Calculated properties

Task: estimate the HISS result for a Re substitutional on Al (ReAl) in alpha-Al2O3 [R-3c, rhombohedral] (net magnetization 2 μB (q = 0), 1 μB (q = -1)) (remark: such values missed their lab check).
Answer: relaxation energy in charge state 0, from the equilibrium geometry of charge state -1 1.19 eV, Huang-Rhys parameter for charge state 0, from the relaxed geometry of charge state -1 15, effective vibrational energy ħΩ of the charge 0 state along the 0/-1 configuration coordinate 68 meV, relaxation energy in charge state -1, from the equilibrium geometry of charge state 0 1.13 eV, Huang-Rhys parameter for charge state -1, from the relaxed geometry of charge state 0 15 and effective vibrational energy ħΩ of the charge -1 state along the 0/-1 configuration coordinate 65 meV

Task: estimate the r2SCAN-D4//ωB97X-D3(BJ) result for the gas-phase protolysis TaH3Cp2 + N2H4 → TaH2(NH2NH)Cp2 + H2 (remark: the same calculation in ωB97M-V missed its lab check on activation energies; part of the path wasn't followed, so the barrier may be higher).
Answer: activation enthalpy at 298 K relative to the separated reactants on the singlet surface 181.8 kJ mol⁻¹

Task: estimate the PBEsol ΔSCF on r2SCAN+rVV10 geometries result for a C atom (in CH3Al; bonded to 3 H and Al) of reacted AlMe3 (split into CH3Al (on Ga and N) and 2 × CH3 (on Ga)) on bare GaN(10-10) (coverage 1.01 per nm²) (remark: its lab check passed, but had no case like this; other products may be lower).
Answer: binding energy E_b of the carbon 1s level with respect to the vacuum level of the surface without adsorbates (calibrated to one measured line) 289.28 eV

Task: estimate the HSE06 result for Au on Si's site next to interstitial Cr in diamond cubic Si [Fd-3m] (charge -1, spin 2, about Cs symmetry, nucleus: Au with 4 Si at 2.32 to 2.48 Å and 1 Cr at 2.59 Å, part of the defect, 2.59 Å from the atom with the most spin) (remark: transition-metal guests' couplings missed their lab check; sensitive to the k-mesh; rough, as it's sensitive to the k-mesh).
Answer: smallest-magnitude principal value of the ¹⁹⁷Au hyperfine tensor 2.75 MHz, A(¹⁹⁷Au) principal value (second largest in magnitude) 10.7 MHz, largest-magnitude principal value of the ¹⁹⁷Au hyperfine tensor 11.8 MHz and core-polarization term of ¹⁹⁷Au A_iso 0.21 MHz

Task: estimate the r2SCAN result for an O atom (bonded to 3 Ga; 2.70 Å from the defect) at interstitial H (charge -1; as a hydroxyl; nearest metals Ga at 2.5 Å, Zn at 2.5 Å, Ga at 2.5 Å, Ga at 2.5 Å and Ga at 2.7 Å) in amorphous phase of In-Ga-Zn-O with 1:4:1 cation stoichiometry (remark: not checked against measurements; a learned potential made the glass; metals trap two of the electrons, and in HSE06 such forms are almost never as stable as charge +1; includes a lasting rearrangement of the glass; without the cell's charged background, about 0.2 eV higher per unit of positive charge; with the core hole its sign may differ).
Answer: O 1s binding energy shift without final-state effects, relative to the O average in the defect-free film 0.21 eV and initial-state ΔBE(O 1s) vs. the same atom without the defect -0.33 eV

Q: What does HSE06 give for a vacancy–Ag defect pair (VO–AgZn) in ZnO (charge 0, spin 1/2, about Cs symmetry, nucleus: O with 4 Zn at 1.95 to 1.99 Å, 3.49 Å from the atom with the most spin, mean of 2 alike) (remark: this charge is never the stable one)?
A: The a_iso(¹⁷O) is -16.4 MHz, the A_dip(¹⁷O) (A∥ = A_iso + 2A_dip) is -5.13 MHz, the oxygen-17 quadrupole coupling constant (QCC) is -0.71 MHz, the asymmetry parameter η is 0.32, the Voronoi atomic spin population ρ is 0.031 electrons and the s-orbital spin population in the atom's PAW sphere is 0.002 electrons.

Task: estimate the PBEsol on r2SCAN geometries result for vacancy-mediated Co diffusion in Ni3Si [Pm-3m, cubic] (substitutional on the Ni site, paired with V_Ni).
Answer: magnetic moment of the cobalt atom in the minimum-energy configuration 0 μ_B

Q: What does HSE06 give for a vacancy–Si defect pair (VHf–SiHf) in HfSiO4 [I41/amd, tetragonal] (lowest formation energy configuration for each q) (remark: the supercell may bias an open shell's anisotropy; not checked against measurements)?
A: The (-1/-2) charge transition level above the VBM at -1.5% hydrostatic volume change is 1.532 eV, the (-1/-2) charge transition level above the VBM at +1.5% hydrostatic volume change is 1.449 eV, the CTL (-1/-2) referenced to the valence band edge, -2% in-plane biaxial strain on (001) is 1.566 eV, the CTL (-1/-2) referenced to the valence band edge, +2% in-plane biaxial strain on (001) is 1.397 eV, the (-1/-2) charge transition level above the VBM at -1% strain under uniaxial stress along [100], most favorable defect orientation is 1.508 eV and the (-1/-2) charge transition level above the VBM at +1% strain under uniaxial stress along [100], most favorable defect orientation is 1.470 eV.

Q: What does rev-vdW-DF2 give for solid Cu2(C6H6F9O3P)4(O2CCF3)2 (C6H6F9O3P has SMILES FC(F)(F)COP(OCC(F)(F)F)OCC(F)(F)F) (molecular crystal, space group P21/c, 2 formula units per primitive cell, an ordered model of a disordered crystal) (remark: this method missed its lab check on differences between like compounds; melting and decomposition are ignored; this method overstates metal-organics' vapor pressures, on average over tenfold; a very soft mode may overstate the entropy and pressure; this functional's sublimation energies depend on the pseudopotentials)?
A: The log10 VP (Pa, 25 °C) is -9.0, the log10 VP (Pa, 150 °C) is 0.1, the log10 VP (Pa, 200 °C) is 2.4, the log10 VP (Pa, 250 °C) is 4.3 and the temperature giving 1 Torr saturation vapor pressure over the solid is 468 K.

Q: What does HSE06 give for V_O–F complex near the a-HfO2/a-Al2O3 interface (at a depth of 5.5 Å in amorphous HfO2 from interface 1) (remark: one site in one model; a lower structure may be missing; includes a wider rearrangement of the stack; not checked against measurements)?
A: The F binding energy with E_F at the valence band edge of a-HfO2 (free-atom reference, positive = bound) is 2.39 eV and the E_bind of F (isolated-atom reference, positive = stable against loss of the atom), E_F at mid-gap of amorphous HfO2 is 5.17 eV.

Task: estimate the PBEsol result for interstitial O in the coincidence interface between N-terminated WC-type TaN(0001) and Si-terminated CoSi2(111) (one impurity atom per 0.86 nm², near-coincidence match of 7:12 surface cells, in-plane rotation 10.9°, misfit accommodated by straining TaN -2.2% and -2.2%) (remark: not checked against measurements; an idealized interface, with no sites tried inside the TaN; a lower structure may exist; the clean interface may be only metastable).
Answer: interstitial segregation energy from bulk CoSi2 at the lowest-energy segregation site (negative if exothermic) -1.78 eV

Task: estimate the r2SCAN + T-matrix and Boltzmann transport result for the Cu interstitial (Cu(i)) in MgO (1 × 10²⁰ cm⁻³ defects in the +2 charge state, 1 unpaired electron each, excluding scattering by free carriers) (remark: this method missed its lab check on dopants that give free carriers; the defect's scattering is probably a little low; leaves out scattering by the defect's spin or reorientation).
Answer: defect contribution to the mean phonon scattering rate at 2 THz 320 ns⁻¹, defect contribution to the mean phonon scattering rate at 3 THz 290 ns⁻¹, defect contribution to the mean phonon scattering rate at 4 THz 330 ns⁻¹, defect contribution to the mean phonon scattering rate at 6 THz 240 ns⁻¹, defect contribution to the mean phonon scattering rate at 8 THz 220 ns⁻¹ and defect contribution to the mean phonon scattering rate at 12 THz 280 ns⁻¹

Task: estimate the PBE0-D3(BJ)//ωB97X-D3(BJ) result for the gas-phase dissociative ionization e⁻ + AlCl2(hmds) → AlCl(hmds) + Cl⁺ + 2 e⁻ (hmds: bis(trimethylsilyl)amido) (remark: not checked against measurements).
Answer: thermochemical threshold at 0 K 18.02 eV

Task: estimate the LDA on r2SCAN+rVV10 geometries result for a freestanding (112)-oriented tetragonal Hf0.5Zr0.5O2 (P42/nmc) thin film with a thickness of 8 cation layers (planes indexed in a 3.6 × 3.6 × 5.2 Å lattice, alternating hafnium and zirconium planes, 2 Cl replacing oxygen at each of 1 site(s) per 37 Å² per face) (remark: not checked against measurements; it may have no barrier to the lower form; rough, as the bare film leaves this phase; only metastable).
Answer: reaction energy ΔE_r of the pristine film with HCl, releasing H2O, per O replaced by 2 Cl (negative if favourable) -2.248 eV

Q: What does r2SCAN give for an O atom (bonded to 3 Ga at 1.81 to 2.03 Å) in amorphous Ga-Zn oxide (Ga:Zn = 5:1) (defect-free, quenched sample 4) (remark: such values missed their lab check; a learned potential made the glass)?
A: The C_Q(¹⁷O) is 5.25 MHz and the electric field gradient asymmetry parameter is 0.32.

Q: What does r2SCAN on HSE06 geometries give for Ga on Zr's site next to Nb on Zr's site in monoclinic ZrO2 [P21/c] (charge +1, spin 1/2, about C1 symmetry, nucleus: O with 3 Zr at 2.04 to 2.20 Å, 2.73 Å from the atom with the most spin) (remark: a lower, rearranged state exists; the sign means little, as η is near 1)?
A: The oxygen-17 quadrupole coupling constant (QCC) is 1.22 MHz.

Q: What does rev-vdW-DF2 on r2SCAN+rVV10 geometries give for the reaction Al-N + NH3 → Al-NH2 + H-N of one molecule with one Al-N bond in amorphous Al3O3N (at one 2.04 Å bond picked for a low transition state, with the attacked Al bonded to 1 O and 3 N, and the leaving N to 4 Al at angles of 107°, 110° and 112° to the bond) (remark: barely checked against measurements; a learned potential made the glass; other bonds change too; probably about 0.2 eV too low, to judge by coupled cluster on molecules; the search is unsure in glasses with a metal; includes the molecule's move from another atom, where it may react more easily; next to no barrier is left with zero-point energy)?
A: The activation energy relative to the molecule's lowest-energy state next to the bond is 0.06 eV.

Task: estimate the PBEsol on HSE06 geometries result for a Zr–W defect pair (ZrHf–WHf) in monoclinic HfO2 [P21/c, monoclinic] (charge +1, spin 1/2, about C1 symmetry, nucleus: W with 7 O at 1.91 to 2.21 Å, part of the defect and with the most spin) (remark: transition-metal guests' couplings missed their lab check; the orbital term is left out, and may be large; the isotropic part lacks core polarization).
Answer: ¹⁸³W anisotropic HFCC (A∥ − A_iso)/2 35.6 MHz

Q: What does HSE06 give for Rh on C's site in C [Fd-3m] (charge 0, spin 1/2, about C3v symmetry, nucleus: C with 4 C at 1.52 to 1.55 Å, 5.44 Å from the atom with the most spin, mean of 3 alike)?
A: The isotropic HFCC for ¹³C is 11.0 MHz, the dipolar ¹³C hyperfine coupling constant T (A∥ = a_iso + 2T) is 1.12 MHz, the Voronoi atomic spin population ρ is 0.009 electrons, the s-orbital spin population in the atom's PAW sphere is 0.001 electrons and the net p-electron spin within the atom's projector augmented-wave sphere is 0.005 electrons.

Q: What does LC-ωPBE-D3(BJ)/SMD//B3LYP-D4 give for aqueous H2O2–HF oxidation of the Ge–H bond of Ge(SiH3)3–H as a molecular model of SiGe (one-step oxidation mechanism, with 3 additional explicit waters, etchant as a preformed complex at 1 M) (remark: this method missed its lab check; the change with temperature is unreliable; B3LYP-D4 and ωB97M-V disagree, so the saddle may be misplaced; ωB97M-V's barriers for Ge and SiGe are far above those from measured etch rates)?
A: The log10 of the pseudo-first-order Eyring rate constant per bond in s⁻¹ at 80 °C and 1 mol/L preassociated etchant is -12.9.

Q: What does r2SCAN give for a Si DB (back bonds: 2 Si, 1 O) + H near the HfSiO4/Si(001) interface (0.7 Å below the upper HfSiO4/Si(001) interface (interface 1), in the Si) (remark: one site in one model; a lower structure may be missing; the same calculation in HSE06 missed its lab check)?
A: The E_bind (E_F at Si VBM, relative to interstitial H at 7.9 Å depth in Si, positive = bound) is 2.25 eV, the H binding energy referenced to an interstitial site 7.9 Å inside the Si (Fermi level at the center of the Si bandgap, positive if favorable) is 2.68 eV and the binding energy E_b vs. H_i located 7.9 Å into the Si (E_F at the Si CBM, positive = bound) is 2.65 eV.

Task: estimate the LAK on r2SCAN geometries result for a Zn atom (bonded to 4 O; 3.33 Å from the defect) at an O vacancy holding one H (charge -1; as H on metal; the missing O was bonded to 2 Ga and 1 Zn; nearest metals Ga at 1.4 Å, Ga at 1.6 Å, Zn at 1.7 Å, Zn at 3.2 Å and Zn at 3.3 Å) in amorphous Ga-Zn oxide (Ga:Zn = 1:5) (remark: such values missed their lab check; a learned potential made the glass; it may ionize in a larger cell; metals trap two of the electrons, and in HSE06 such forms are almost never as stable as charge +1; the sign means little, as η is near 1).
Answer: ⁶⁷Zn quadrupole coupling C_Q (eQV_zz/h) 14.8 MHz

Task: estimate the RPBE//rev-vdW-DF2 result for acac dissociation from adsorbed Al(acac)(CH3)2 to Al(CH3)2* + acac* on Co(0001) (acac: acetylacetonate) (remark: this method puts whole depositions too far uphill).
Answer: reaction energy with each species adsorbed separately 0.54 eV

Q: What does HSE06 give for a P substitutional on Ga (PGa) in GaAlSb2 [P-4m2, tetragonal] (alloy with ordered site occupancies)?
A: The shortest P–Sb separation, defect charge +2 is 2.60 Å and the off-centre displacement of the P atom at charge +2 is 0.01 Å.